Computed values

formula & space group & method & remark & top zone-centre optical mode [cm^-1] \\
\hline
LuCuO2 & P63/mmc & DFT-PBEsol & without LO-TO splitting & 738 \\